DFT results

r²SCAN+rVV10 run on Pca2_1 Hf0.5Zr0.5O2 (011) slab in vacuum (8 cation layers), polarization along the c axis, alternating Hf/Zr layers, per 37 Å² surface cell: 4 adsorbed H2O per side, 1 H⁺ moved from the positive to the negative side (remark: not checked against measurements) finished: cation layer 1 effective coordination number (layers numbered from the +P face) = 6.4, cation layer 2 effective coordination number (layers numbered from the +P face) = 6.9, cation layer 3 effective coordination number (layers numbered from the +P face) = 6.8, cation layer 4 effective coordination number (layers numbered from the +P face) = 6.8, cation layer 5 effective coordination number (layers numbered from the +P face) = 6.8, cation layer 6 effective coordination number (layers numbered from the +P face) = 6.7